DFT results

W(110) (clean surface), reaction HfCl4 → HfCl3* + Cl* at a full inhibitor layer of thiophene (bound by thiophene → C4H4S*; 2.7 per nm²), 1.48 nm² cell by r2SCAN+rVV10 (remark: not checked against measurements; from a constrained structure, not a true saddle) => transition-state energy relative to the separated reactants -0.53 eV, activation barrier from the adsorbed state 0.27 eV, ΔETS = ETS(with inhibitor) − ETS(without inhibitor), best site on each surface 2.49 eV